Simulation summary

Li3TaO4 (P2/c) by r2SCAN meta-GGA => calculated density 5.92 g/cm³, energy above the convex hull of competing phases -23 meV atom⁻¹, cohesive energy (E$_{coh}$) 5.71 eV per atom